When interstitial hydrogen in the asymmetric Σ75 52.2° grain boundary (3 -4 0)/(2 -11 10) of body-centred cubic molybdenum (stability rank 1 (of 210 sites, from the most stable down) by ML interatomic potential, 0.67 solute atoms per nm² of area) is calculated with DFT (PBEsol) (remark: not checked against measurements), the segregation energy from its most stable site in bulk Mo (negative if bound) is -0.92 eV.